r²SCAN+rVV10 gives the band of the N-H stretch of hydrogen-bonded NH2 bonded to Al (one mode per cell) at the reacting site after the step N-H* + SiMe3(NMe2) → N-SiMe3* + HNMe2 on AlN(10$\bar{1}$0) fully covered with Al–NH$_2$ and N–H groups (one adsorbate per top-layer Al or N) (cell area 0.9 nm²) (remark: the product may have lower forms) a mean bond length ⟨r⟩ of the stretching bonds of 1.017 Å, a Cartesian interatomic force constant along the bond of 39.6 eV/Å² and a HB length (H...N) of 2.18 Å.
LAK on r²SCAN geometries predicts that an O atom (bonded to 1 In, 1 Ga and 1 Zn at 1.83 to 2.10 Å) in InGaZnO$_4$ quenched into the amorphous state at 3 K ps⁻¹ (defect-free, melt-quenched sample 7) (remark: such values missed their lab check; a learned potential made the glass) has a ¹⁷O C_Q of 4.42 MHz.
rev-vdW-DF2 gives As replacing one Ni atom in the topmost atomic layer of the Ni-terminated (100) surface of δ-Ni$_2$Si (lattice constants ordered b < a < c) (remark: this method missed its lab check on pure metals; metastable, as the impurity lies lower away from the site) a segregation energy E$_{seg}$ with respect to the same type of site at a depth of 4.4 Å (negative if this site is favoured) of -2.94 eV.
r²SCAN+rVV10 predicts that RuO4 adsorbed on a full inhibitor layer of hexanethiol (bound by HexSH → C6H13S* + ½ H2; 6.1 per nm²), less one molecule per cell, on bare copper(111) (1.48 nm² supercell) has a nearest-neighbour distance from the molecule's O to surface Cu of 1.91 Å, a z(Ru, precursor) − z(top heavy atom, undisturbed layer) of -6.6 Å and a net Bader charge of the adsorbed molecule of -1.52 e.
r2SCAN gives wurtzite AlN with Mg on 12.5% of the cation sites and Ti on 12.5% of the cation sites (stress-free, one quasi-random Al36Mg6Ti6N48 cell) a low-frequency dielectric constant for E ⊥ c, clamped cell of 8.99 and a static dielectric constant along c at fixed strain of 11.42.
r²SCAN+rVV10 on r²SCAN geometries gives an Al atom dissolved interstitially in amorphous SiOCN with 11% H content (charge: +1, configurational average over supercells) (remark: not checked against measurements; the glass is a bond-switching model) a barrier to diffuse 10 Å from its lowest-energy site of 3.00 eV.
r²SCAN+rVV10 gives AlN, layered hexagonal, buckling suppressed by constraint, B dopant on 8.33% of cation sites (Al$_{44}$B$_4$N$_{48}$ SQS supercell, one configuration, coherent with wurtzite (0001) at -2% biaxial strain) a volume per cation site of 18.67 Å3, a lattice constant ratio (c/a) of 1.596 and a σ$_{in}$-plane, mean (+ tensile, − compressive) of -38.9 GPa.
PBE0-D3(BJ)//ωB97X-D3(BJ) gives the gas-phase dissociative ionization e⁻ + Rh(CO)2(NO) → Rh(CO)2 + NO⁺ + 2 e⁻ (remark: not checked against measurements) a thermochemical threshold at 0 K of 11.44 eV.